DFT results

Compound; Symmetry; Case; Functional; ²⁵Mg NQCC [MHz]; ∫(ρ↑ − ρ↓) dV over the atom's Voronoi cell [electrons]
MgO; Fm-3m; Cr on Mg's site, charge 0, spin 2, about D4h symmetry, nucleus: Mg with 6 O at 2.05 to 2.11 Å, 4.23 Å from the atom with the most spin, mean of 4 alike; DD-PBE0 on HSE06 geometries; -3.11; 0.003